First-principles data

When the reaction MoOCl4 → MoOCl3* + Cl* at a full inhibitor layer of acetylacetone (enol) (bound by Hacac → C5H7O2* + ½ H2; 2.7 per nm²), less one molecule per cell, on bare W(110) (1.48 nm² cell) is calculated with r2SCAN+rVV10, the q$_{Bader}$ of the reacting Mo atom at the transition state is 1.35 e and the q$_{Bader}$ of the reacting Cl atom at the transition state is -0.60 e.